DFT results

r2SCAN-D4//ωB97X-D3(BJ) run on the gas-phase dissociation CuMe2 → CuMe + CH3 (remark: not checked against measurements; the double hybrid and the other functionals disagree) finished: bond dissociation energy at 0 K = 1.41 eV
ωB97M-V//ωB97X-D3(BJ) run on the gas-phase dissociation Ni(OH)2 → Ni(OH) + OH (remark: not checked against measurements) finished: bond dissociation energy at 0 K = 4.03 eV
B2GP-PLYP-D3(BJ)//ωB97X-D3(BJ) run on the gas-phase dissociation MoO2Cl2(NHMe2) → MoOCl2(NHMe2) + O (remark: not checked against measurements; a ground state's spin is unsure) finished: bond dissociation energy at 0 K = 5.99 eV
B2GP-PLYP-D3(BJ)//ωB97X-D3(BJ) run on the gas-phase dissociation TiCpF3 → TiCpF2 + F (remark: not checked against measurements) finished: bond dissociation energy at 0 K = 5.38 eV
PBE0-D3(BJ)//ωB97X-D3(BJ) run on gas-phase dissociation Cu(acac)(OH2) → Cu(acac) + H2O, acac: acetylacetonato (remark: not checked against measurements) finished: bond dissociation energy at 0 K = 0.67 eV
B2GP-PLYP-D3(BJ)//ωB97X-D3(BJ) run on gas-phase dissociation MoCl3(OiPr) → MoCl2(OiPr) + Cl (remark: not checked against measurements) finished: bond dissociation energy at 0 K = 3.49 eV
ωB97M-V//ωB97X-D3(BJ) run on the gas-phase dissociation AlH(OiPr) → AlH + OiPr (remark: not checked against measurements) finished: bond dissociation energy at 0 K = 3.31 eV
r2SCAN-D4//ωB97X-D3(BJ) run on gas-phase dissociation TiCpCl2 → TiCpCl + Cl (remark: not checked against measurements) finished: bond dissociation energy at 0 K = 4.59 eV
B2GP-PLYP-D3(BJ)//ωB97X-D3(BJ) run on the gas-phase dissociation Ga(NH3) → Ga + NH3 (remark: not checked against measurements) finished: bond dissociation energy at 0 K = 0.36 eV
PBE0-D3(BJ)//ωB97X-D3(BJ) run on the gas-phase dissociation Ga(CH2SiMe3)Cl2 → GaCl2 + CH2SiMe3 (remark: not checked against measurements) finished: bond dissociation energy at 0 K = 3.20 eV
r2SCAN-D4//ωB97X-D3(BJ) run on gas-phase dissociation RuCp(allyl) → RuCp + allyl (remark: not checked against measurements) finished: bond dissociation energy at 0 K = 3.86 eV
PBE0-D3(BJ)//ωB97X-D3(BJ) run on gas-phase dissociation AlCpMe2 → AlMe2 + Cp (remark: not checked against measurements) finished: bond dissociation energy at 0 K = 3.31 eV